[r2SCAN] V_O–N complex near the m-HfO2(001)/a-SiO2 interface, within monoclinic HfO2, 5.9 Å away from interface no. 1 (remark: one site in one model; not checked against measurements): detachment energy of nitrogen as a free atom, with the charge state staying at +2 = 2.07 eV, detachment energy of nitrogen as a free atom, with the charge state staying at +1 = 4.04 eV, detachment energy of nitrogen as a free atom, with the charge state staying at 0 = 6.19 eV, detachment energy of nitrogen as a free atom, with the charge state staying at -1 = 9.39 eV, binding energy (positive if bound) relative to a free N atom (Fermi level at the VBM of monoclinic HfO2) = 2.65 eV, binding energy (positive if bound) relative to a free N atom (Fermi level at mid-gap of monoclinic HfO2) = 5.56 eV
[rev-vdW-DF2] α-cristobalite SiO2(101) with 4.9 single silanols per nm², band of the O-H stretch of hydrogen-bonded OH bonded to Si (the lower in wavenumber of 2 such; one mode per cell) at the reacting site before the step In-O-H* + HfCl4 → In-O-HfCl3* + HCl (earlier: InMe3 binds at O-H and loses Me as CH4, then H2O replaces the grafted group's Me with OH, releasing CH4 (twice)), 1.6 nm² cell (remark: such values missed their lab check in r2SCAN+rVV10): harmonic frequency ω = 3215 cm^-1